Calculated properties

## regular Hf atom (as a self-trapping site) near the interface of La-doped HfO2/SiO2 on Si(001), 3.9 Å into the amorphous HfO2 from interface 2, the first interface of SiO2 with HfO2, at a site bonded to 5 O
HSE06 results
remark: one site in one model; shallow levels aren't counted
stable defect charge state q from VBM to CBM of Si: 0.00 e

## Si dangling bond (backed by three O) with added OH near the interface of SiO2 on Si(001) (model 2), 2.6 Å into the amorphous SiO2 from interface 1
r2SCAN results
remark: one site in one model; shallow levels aren't counted; a lower structure may be missing; its depth differs with its charge
stable defect charge state q from VBM to CBM of Si: 0.00 e

## a Si vacancy near the interface of Al2O3 on Si(001), 0.2 Å into the Si from interface 1, the upper (001) face of Si against Al2O3, at a site bonded to 2 O + 2 Si
HISS results
remark: one site in one model; shallow levels aren't counted; includes a wider rearrangement of the stack; its rebonding leaves an atom further out short of a bond
stable defect charge state q from VBM to CBM of Si: 0.00 e